Computed values

HSE06 predicts that Al2Cu3O6Sc in C2/m, No. 12 (remark: doubtful: it includes the strain energy of another functional's geometry) has a mixing enthalpy with respect to R-3m CuAlO2 and R-3m CuScO2 of 35.74 meV/atom.